compound	symmetry	case	theory	remark	defect formation energy E^f for a mid-gap Fermi level [eV]	thermodynamically stable charge state at E_F = E_VBM + E_g/2 [e]
3R-MoS2	R3m	Mg on Mo's site, with the pure elements as reservoirs	r2SCAN+rVV10 with HSE06 band edges	a lower state may be missing; not checked against measurements	3.11	-1